First-principles data

formula; case; functional; remark; d(Mo–C) of the reacting pair at the TS [angstrom]; d(C–W) of the reacting pair at the TS [angstrom]
bare W(110) surface; "reaction Mo(CO)6 → Mo(CO)5* + CO* at a full inhibitor layer of ethanethiol (bound by EtSH → C2H5S* + ½ H2; 6.1 per nm²), cell footprint 1.48 nm²"; r2SCAN+rVV10; the inhibitors move aside, over an unknown barrier; 2.52; 2.85